{"compound": "ScRhCuSi2", "space_group": "I-4m2", "method": "PET-OMAD-S (machine-learned potential)", "volume [Å³/atom]": 14.7}
{"compound": "YRhNiB2C", "space_group": "I-4m2", "method": "PBEsol", "density of states within about 0.2 eV of the Fermi level [states/eV per atom]": 0.205, "shear modulus (Hill average) [GPa]": 84.06, "Young's modulus (Hill average) [GPa]": 223.0, "elastic constant C11 [GPa]": 319.3, "elastic constant C12 [GPa]": 162.8, "elastic constant C13 [GPa]": 154.4}
{"compound": "LaY3O6 (lanthanum yttrium oxide)", "space_group": "R3", "system": "V_{Y} (q = 0) (site 1 of 3), 30-atom cell, from the pure elements", "method": "MACE-MPA-0 (machine-learned potential)", "formation energy [eV]": 11.90}
{"compound": "W2MoVSe8 (tungsten molybdenum vanadium selenide)", "space_group": "Pmm2", "system": "Vac_{Se} (q = 0) (site 4 of 4), 24-atom cell", "method": "r²SCAN+rVV10", "mean outward shift of the defect site's first shell of neighbours [Å]": 0.094, "largest shift of a host atom [Å]": 0.185}